Q: What does HSE12 give for Cu4 Nb1 Rh1 (F-43m, cubic)?
A: The lowest optical phonon frequency at Γ (imaginary shown as negative) is 86.91 cm⁻¹.